C6N6O3 [P21], at 4 GPa by HSE06+D3 (remark: doubtful: it relaxed to a cell whose proportions differ from the given one's by over 8%) => calculated minimum direct band gap 3.939 eV
Ga3Al2As5 [I-4m2], +3% uniaxial strain along [100] by WC => calculated minimum direct band gap 0.653 eV; vs experiment: Al0.40Ga0.60As (alloy, F-43m): band gap 1.92 eV (film, 296 K, band-edge photoluminescence peak energy, composition by AES)
SrAg2GeS4 [Pmn2_1, orthorhombic] by hybrid DFT (HSE06) => calculated minimum direct band gap 2.708 eV
CuZnAlSe3 [Cm, monoclinic] by hybrid DFT (HSE06) => calculated minimum direct band gap 1.127 eV
Na2SnS2Te [Imm2] by MGGAC => calculated minimum direct band gap 2.606 eV
LaInS2 [R-3m, rhombohedral] by B1WC => calculated minimum direct band gap 2.610 eV
sodium gallate [P6_3/mmc, hexagonal] by DFT (r2SCAN) => calculated minimum direct band gap 1.860 eV
AuInGeS4 [I-4] by PBEsol+D3 => calculated minimum direct band gap 0.915 eV
SiSn [F-43m, cubic] by SCAN0 => calculated minimum direct band gap 2.338 eV
C16H16N2S4 [P-1, triclinic] by r²SCAN+D3(BJ)+SOC => calculated minimum direct band gap 2.097 eV
In3AlP3As [P3m1, trigonal] by hybrid DFT (HSE06) => calculated minimum direct band gap 1.395 eV
PbZrO3 [P21/m] by B1WC => calculated minimum direct band gap 4.036 eV
C8H8ClNO6 [P-1, triclinic] by r²SCAN+D3(BJ) => calculated minimum direct band gap 3.007 eV
Rb2CaF2I2 [I4/mmm] by hybrid DFT (HSE06) => calculated minimum direct band gap 5.313 eV
Ga2TeS [R3m, rhombohedral], -1% [1-100] uniaxial strain by DFT (r2SCAN) => calculated minimum direct band gap 1.037 eV
ScAl2Ga2N5 [I-4m2, tetragonal], +0.5% (001) biaxial strain by hybrid DFT (HSE06) => calculated minimum direct band gap 3.712 eV, E_strained − E_unstrained 0.437 meV atom⁻¹, mean biaxial stress (tension positive) 1.252 GPa